Compound & Case & Method & Remark & Short lattice constant of the pseudocubic cell [Å] & Length of the middle pseudocubic axis [Å] & Largest pseudocubic lattice parameter [Å] \\
\hline
monoclinic Hf₀.₅Zr₀.₅O₂, space group P21/c, doped with beryllium (9.38% of cation sites) and containing 4.69% compensating oxygen vacancies & 0 GPa, Zr₁₅Hf₁₄Be₃O₆₁ quasirandom supercell, single configuration & r2SCAN+rVV10 & not checked against measurements & 5.122 & 5.162 & 5.300 \\
centrosymmetric orthorhombic (Pbcn) HfO₂ with Al dopants on 12.5% and Ta dopants on 12.5% of the metal sites & 0 GPa, Hf₂₄Al₄Ta₄O₆₄ quasirandom supercell, single configuration & r2SCAN & not checked against measurements & 4.832 & 5.137 & 5.673 \\
HfO₂ with the tetragonal P42/nmc structure & epitaxially strained to the (101) plane of the polar phase at +1% biaxial strain, in its own lowest-energy orientation & r2SCAN+rVV10 & not checked against measurements & 5.048 & 5.069 & 5.187 \\
antipolar orthorhombic (Pbca) ZrO2 with Ce on 6.25% of the cation sites & clamped to the polar phase's (111) plane at -2% biaxial strain, in its own lowest orientation, one quasi-random Zr30Ce2O64 cell & LDA & not checked against measurements & 4.991 & 5.020 & 5.184 \\
monoclinic HfO₂, space group P21/c, with Ti substituted on 6.25% of the cation sublattice & epitaxial constraint: polar phase (001), biaxial strain -3%, orientation of lowest energy for this phase, 1 SQS, Hf₃₀Ti₂O₆₄ & LDA & not checked against measurements & 4.809 & 5.015 & 5.323 \\
vacancy-compensated Mg-doped ZrO₂ in the antipolar Pbca structure, 3.12% Mg on cation sites, 1.56% V_O on O sites & epitaxial constraint: polar phase (001), biaxial strain +1%, orientation of lowest energy for this phase, 1 SQS, Zr₃₁MgO₆₃ & r2SCAN+rVV10 & not checked against measurements & 4.997 & 5.109 & 5.314 \\
cerium-doped tetragonal-phase ZrO₂ (P42/nmc), doping level 12.5% of cation sites & epitaxial constraint: polar phase (001), biaxial strain 0%, orientation of lowest energy for this phase, 1 SQS, Zr₂₈Ce₄O₆₄ & LDA & not checked against measurements & 5.060 & 5.068 & 5.243 \\
Ce:HfO₂ in the non-polar Pbcn phase, 6.25% Ce on cation sites & epitaxial constraint: polar phase (001), biaxial strain -2%, orientation of lowest energy for this phase, 1 SQS, Hf₃₀Ce₂O₆₄ & r2SCAN & not checked against measurements & 4.957 & 5.163 & 5.755 \\
P21/c ZrO₂ co-doped with 6.25% Y and 6.25% Gd on the cation sublattice, charge-compensated by vacancies on 3.12% of O sites & 0 GPa, Zr₂₈Y₂Gd₂O₆₂ quasirandom supercell, single configuration & r2SCAN & not checked against measurements & 5.199 & 5.247 & 5.357 \\
monoclinic (P21/c) HfO2 with Sc on 6.25% of the cation sites and compensating vacancies on 1.56% of the O sites & clamped to the polar phase's (001) plane at -2% biaxial strain, in its own lowest orientation, one quasi-random Hf30Sc2O63 cell & PBEsol & not checked against measurements & 4.917 & 5.117 & 5.346 \\
monoclinic ZrO₂, space group P21/c, anion-doped with nitrogen (3.12% of anion sites) and containing 1.56% compensating oxygen vacancies & sharing the in-plane lattice of the polar phase's (001) film at -2% biaxial strain, in the orientation where its own energy is lowest, Zr₃₂O₆₁N₂ computational cell & r2SCAN+rVV10 & not checked against measurements & 4.963 & 5.161 & 5.384 \\
tetragonal (P42/nmc) ZrO2 with Be on 9.38% of the cation sites and compensating vacancies on 4.69% of the O sites & stress-free, one quasi-random Zr29Be3O61 cell & PBEsol & not checked against measurements; the tetragonal cell is distorted, and is tetragonal only on average & 5.075 & 5.100 & 5.118 \\
P42/nmc tetragonal Hf₀.₅Zr₀.₅O₂, Sc on 6.25% of cation sites, compensating O vacancies on 1.56% of O sites & epitaxial constraint: polar phase (001), biaxial strain 0%, orientation of lowest energy for this phase, 1 SQS, Hf₁₅Zr₁₅Sc₂O₆₃ & r2SCAN+rVV10 & not checked against measurements & 5.040 & 5.061 & 5.241 \\
ZrO₂ with the monoclinic P21/c structure and dual cation substitution by Y (3.12%) and Ta (3.12%) & 0 GPa, Zr₃₀YTaO₆₄ quasirandom supercell, single configuration & PBEsol & not checked against measurements & 5.132 & 5.213 & 5.297 \\
P42/nmc tetragonal ZrO₂, Al on 6.25% of cation sites, compensating O vacancies on 1.56% of O sites & epitaxial constraint: polar phase (111), biaxial strain +3%, orientation of lowest energy for this phase, 1 SQS, Zr₃₀Al₂O₆₃ & PBEsol & not checked against measurements; the tetragonal cell is distorted, and is tetragonal only on average & 5.101 & 5.112 & 5.229 \\
Y+Nb co-substituted HfO₂ with the tetragonal P42/nmc structure (cation-site fractions: 6.25% Y, 6.25% Nb) & epitaxial constraint: polar phase (001), biaxial strain -2%, orientation of lowest energy for this phase, 1 SQS, Hf₂₈Y₂Nb₂O₆₄ & PBEsol & not checked against measurements; the tetragonal cell is distorted, and is tetragonal only on average & 4.929 & 5.131 & 5.249 \\
monoclinic P21/c phase of HfO₂ with 12.5% of its cations replaced by Al, one adjacent cation plane after another along the c axis of the polar phase, and 3.12% of its O atoms removed for charge neutrality & no applied stress or strain, modeled with a Hf₂₈Al₄O₆₂ cell & LDA & not checked against measurements & 5.041 & 5.059 & 5.235 \\
titanium-doped tetragonal-phase ZrO₂ (P42/nmc), doping level 9.38% of cation sites & 0 GPa, Zr₂₉Ti₃O₆₄ quasirandom supercell, single configuration & r2SCAN & not checked against measurements & 5.071 & 5.081 & 5.246 \\
antipolar orthorhombic (Pbca) Hf0.5Zr0.5O2 with Y on 6.25% of the cation sites and compensating vacancies on 1.56% of the O sites & clamped to the polar phase's (001) plane at -2% biaxial strain, in its own lowest orientation, one quasi-random Hf15Zr15Y2O63 cell & r2SCAN & not checked against measurements & 4.965 & 5.172 & 5.274 \\
titanium-doped tetragonal-phase HfO₂ (P42/nmc), doping level 9.38% of cation sites & 0 GPa, Hf₂₉Ti₃O₆₄ quasirandom supercell, single configuration & r2SCAN & not checked against measurements; the tetragonal cell is distorted, and is tetragonal only on average & 5.039 & 5.058 & 5.235 \\
monoclinic ZrO₂, space group P21/c, doped with zinc (3.12% of cation sites) and containing 1.56% compensating oxygen vacancies & epitaxial constraint: polar phase (111), biaxial strain +2%, orientation of lowest energy for this phase, 1 SQS, Zr₃₁ZnO₆₃ & r2SCAN & not checked against measurements & 4.993 & 5.151 & 5.348 \\
P21/c ZrO₂ co-doped with 12.5% Gd and 6.25% Ce on the cation sublattice, charge-compensated by vacancies on 3.12% of O sites & 0 GPa, Zr₂₆Gd₄Ce₂O₆₂ quasirandom supercell, single configuration & LDA & not checked against measurements & 5.177 & 5.191 & 5.331 \\
HfO₂:V,N (Pbcn, V cation fraction 12.5%, N anion fraction 6.25%) & 0 GPa, Hf₂₈V₄O₆₀N₄ quasirandom supercell, single configuration & PBEsol & not checked against measurements & 4.865 & 5.148 & 5.676 \\
monoclinic Hf₀.₅Zr₀.₅O₂, space group P21/c, doped with lanthanum (6.25% of cation sites) and containing 1.56% compensating oxygen vacancies & epitaxial constraint: polar phase (001), biaxial strain -1%, orientation of lowest energy for this phase, 1 SQS, Hf₁₅Zr₁₅La₂O₆₃ & r2SCAN+rVV10 & not checked against measurements & 5.015 & 5.228 & 5.313 \\
HfO₂ with the monoclinic P21/c structure and dual cation substitution by La (6.25%) and Ta (6.25%) & epitaxial constraint: polar phase (001), biaxial strain 0%, orientation of lowest energy for this phase, 1 SQS, Hf₂₈La₂Ta₂O₆₄ & r2SCAN & not checked against measurements & 5.070 & 5.274 & 5.304 \\
monoclinic HfO₂, space group P21/c, doped with beryllium (3.12% of cation sites) and containing 1.56% compensating oxygen vacancies & epitaxial constraint: polar phase (111), biaxial strain +2%, orientation of lowest energy for this phase, 1 SQS, Hf₃₁BeO₆₃ & r2SCAN & not checked against measurements & 4.936 & 5.122 & 5.311 \\
HfO₂ (Pbcn, No. 60) with Si substituting on 3.12% of the cation sites plus uncompensated vacancies on 3.12% of the O sublattice & 0 GPa, Hf₃₁SiO₆₂ quasirandom supercell, single configuration & r2SCAN+rVV10 & not checked against measurements & 4.903 & 5.169 & 5.688 \\
monoclinic (P21/c) ZrO2 with Ca on 6.25% of the cation sites and compensating vacancies on 3.12% of the O sites & clamped to the polar phase's (111) plane at +2% biaxial strain, in its own lowest orientation, one quasi-random Zr30Ca2O62 cell & r2SCAN+rVV10 & not checked against measurements & 5.015 & 5.151 & 5.339 \\
antipolar orthorhombic (Pbca) ZrO2 with Ti on 6.25% of the cation sites & clamped to the polar phase's (111) plane at 0% biaxial strain, in its own lowest orientation, one quasi-random Zr30Ti2O64 cell & r2SCAN+rVV10 & not checked against measurements & 5.020 & 5.070 & 5.252 \\
antipolar orthorhombic (Pbca) HfO₂ where Al occupies 6.25% of the cation sites and the O sublattice has 1.56% compensating and 1.56% uncompensated vacancies & 0 GPa, Hf₃₀Al₂O₆₂ quasirandom supercell, single configuration & r2SCAN & not checked against measurements & 4.994 & 5.029 & 5.196 \\
P21/c Hf₀.₅Zr₀.₅O₂ co-doped with 6.25% La and 6.25% Sc on the cation sublattice, charge-compensated by vacancies on 3.12% of O sites & 0 GPa, Hf₁₄Zr₁₄La₂Sc₂O₆₂ quasirandom supercell, single configuration & r2SCAN+rVV10 & not checked against measurements & 5.144 & 5.217 & 5.282 \\
P21/c HfO₂ co-doped with 12.5% Gd and 6.25% Ge on the cation sublattice, charge-compensated by vacancies on 3.12% of O sites & 0 GPa, Hf₂₆Gd₄Ge₂O₆₂ quasirandom supercell, single configuration & r2SCAN+rVV10 & not checked against measurements; a more distorted form of the stress-free monoclinic phase is lower & 5.125 & 5.167 & 5.346 \\